{"formula": "Hf2TaS4Se2", "sg": "P3m1, No. 156", "case": "neutral point defect Va_{S} (site 2 of 4), simulation box of 36 atoms", "xc": "r2SCAN+rVV10", "average outward breathing displacement of the defect's nearest neighbours [Å]": 0.420, "displacement d_max of the most displaced host atom [Å]": 0.454}
{"formula": "ScCuIn", "sg": "P31m, No. 157", "case": "neutral point defect Va_{Cu} (next to 6 In and 3 Sc), simulation box of 27 atoms", "xc": "r2SCAN", "average outward breathing displacement of the defect's nearest neighbours [Å]": -0.056, "displacement d_max of the most displaced host atom [Å]": 0.232}
{"formula": "Ru6Al5P", "sg": "Immm, No. 71", "case": "neutral point defect Al_{Ru} (next to 6 Al, 2 P and 6 Ru), simulation box of 24 atoms", "xc": "r2SCAN", "average outward breathing displacement of the defect's nearest neighbours [Å]": 0.032, "displacement d_max of the most displaced host atom [Å]": 0.259}
{"formula": "Mg3CdZn2S6", "sg": "Cm, No. 8", "case": "neutral point defect Va_{Mg} (site 2 of 3), simulation box of 36 atoms", "xc": "r2SCAN", "average outward breathing displacement of the defect's nearest neighbours [Å]": -0.021, "displacement d_max of the most displaced host atom [Å]": 0.114}
{"formula": "Y4SiSe3", "sg": "I4/mmm", "case": "neutral Se vacancy (site 2 of 2), 32-atom cell", "xc": "r2SCAN", "average outward breathing displacement of the defect's nearest neighbours [Å]": -0.011, "displacement d_max of the most displaced host atom [Å]": 0.045}
{"formula": "CaMn4Al8", "sg": "I4/mmm, No. 139", "case": "neutral point defect Va_{Mn}, simulation box of 26 atoms", "xc": "PBEsol", "remark": "doubtful", "average outward breathing displacement of the defect's nearest neighbours [Å]": 0.022, "displacement d_max of the most displaced host atom [Å]": 0.125}
{"formula": "In3NPAs", "sg": "Cm, No. 8", "case": "neutral point defect Va_{N} (site 1 of 2), simulation box of 36 atoms", "xc": "PBEsol", "average outward breathing displacement of the defect's nearest neighbours [Å]": 0.065, "displacement d_max of the most displaced host atom [Å]": 0.538}
{"formula": "Sr3Zn8Ga3", "sg": "C2/m, No. 12", "case": "neutral point defect Va_{Zn} (6-fold site), simulation box of 28 atoms", "xc": "r2SCAN", "average outward breathing displacement of the defect's nearest neighbours [Å]": 0.106, "displacement d_max of the most displaced host atom [Å]": 0.281}
{"formula": "Mg3Al2Si3O12", "sg": "Ia-3d", "case": "neutral Al-on-Si antisite, 80-atom cell", "xc": "r2SCAN", "average outward breathing displacement of the defect's nearest neighbours [Å]": 0.115, "displacement d_max of the most displaced host atom [Å]": 0.141}
{"formula": "Ag3SnSe3", "sg": "R-3, No. 148", "case": "neutral point defect Ag_{Sn}, simulation box of 28 atoms", "xc": "r2SCAN", "average outward breathing displacement of the defect's nearest neighbours [Å]": -0.041, "displacement d_max of the most displaced host atom [Å]": 0.935}
{"formula": "SrAg2RhF8", "sg": "P2/m, No. 10", "case": "neutral point defect Va_{Ag}, simulation box of 36 atoms", "xc": "r2SCAN", "average outward breathing displacement of the defect's nearest neighbours [Å]": 0.165, "displacement d_max of the most displaced host atom [Å]": 0.473}
{"formula": "TiCu9In2", "sg": "C2/m, No. 12", "case": "neutral point defect Ti_{In}, simulation box of 36 atoms", "xc": "r2SCAN", "average outward breathing displacement of the defect's nearest neighbours [Å]": -0.055, "displacement d_max of the most displaced host atom [Å]": 0.329}
{"formula": "Y4RuPt3", "sg": "P4/mmm, No. 123", "case": "neutral point defect Ru_{Y} (14-fold site), simulation box of 32 atoms", "xc": "r2SCAN", "average outward breathing displacement of the defect's nearest neighbours [Å]": -0.109, "displacement d_max of the most displaced host atom [Å]": 0.236}
{"formula": "PdCuAsO", "sg": "P4/nmm, No. 129", "case": "neutral point defect Pd_{Cu}, simulation box of 32 atoms", "xc": "r2SCAN", "average outward breathing displacement of the defect's nearest neighbours [Å]": 0.059, "displacement d_max of the most displaced host atom [Å]": 0.111}
{"formula": "GaAl3N3P", "sg": "Cm, No. 8", "case": "neutral point defect Va_{Ga} (next to 4 N), simulation box of 32 atoms", "xc": "r2SCAN", "average outward breathing displacement of the defect's nearest neighbours [Å]": 0.252, "displacement d_max of the most displaced host atom [Å]": 0.302}
{"formula": "La2AgSi3", "sg": "Fmmm, No. 69", "case": "neutral point defect Va_{Si} (site 1 of 2), simulation box of 24 atoms", "xc": "r2SCAN", "average outward breathing displacement of the defect's nearest neighbours [Å]": -0.053, "displacement d_max of the most displaced host atom [Å]": 0.084}
{"formula": "Mg3InAlN4", "sg": "Cc, No. 9", "case": "neutral point defect Va_{N} (next to 1 Al, 1 In and 4 Mg), simulation box of 36 atoms", "xc": "r2SCAN", "average outward breathing displacement of the defect's nearest neighbours [Å]": 0.089, "displacement d_max of the most displaced host atom [Å]": 1.034}
{"formula": "In2Al5As6Sb", "sg": "Cm, No. 8", "case": "neutral point defect Va_{Al} (site 2 of 5), simulation box of 42 atoms", "xc": "r2SCAN", "average outward breathing displacement of the defect's nearest neighbours [Å]": -0.107, "displacement d_max of the most displaced host atom [Å]": 0.308}
{"formula": "UNi4Al", "sg": "F-43m, No. 216", "case": "neutral point defect U_{Ni}, simulation box of 24 atoms", "xc": "r2SCAN", "average outward breathing displacement of the defect's nearest neighbours [Å]": 0.165, "displacement d_max of the most displaced host atom [Å]": 0.349}
{"formula": "V16SiC4", "sg": "C2/m, No. 12", "case": "neutral point defect Va_{V} (site 3 of 6), simulation box of 42 atoms", "xc": "r2SCAN", "remark": "doubtful: a label or description may not fit the structure that was computed", "average outward breathing displacement of the defect's nearest neighbours [Å]": 0.108}
{"formula": "Zn2BiSbO6", "sg": "R-3, No. 148", "case": "neutral point defect Zn_{Sb}, simulation box of 40 atoms", "xc": "r2SCAN", "average outward breathing displacement of the defect's nearest neighbours [Å]": 0.082, "displacement d_max of the most displaced host atom [Å]": 0.243}
{"formula": "Sn2Ge3Si7", "sg": "Pm, No. 6", "case": "neutral point defect Va_{Si} (site 1 of 7), simulation box of 24 atoms", "xc": "r2SCAN", "average outward breathing displacement of the defect's nearest neighbours [Å]": -0.361, "displacement d_max of the most displaced host atom [Å]": 0.949}
{"formula": "ZrFe4Al8", "sg": "I4/mmm, No. 139", "case": "neutral point defect Zr_{Fe}, simulation box of 26 atoms", "xc": "PBEsol", "average outward breathing displacement of the defect's nearest neighbours [Å]": 0.117, "displacement d_max of the most displaced host atom [Å]": 0.160}
{"formula": "Ga4Al4N7P", "sg": "Cm, No. 8", "case": "neutral point defect P_{Ga} (site 3 of 4), simulation box of 32 atoms", "xc": "r2SCAN", "average outward breathing displacement of the defect's nearest neighbours [Å]": -0.288, "displacement d_max of the most displaced host atom [Å]": 0.492}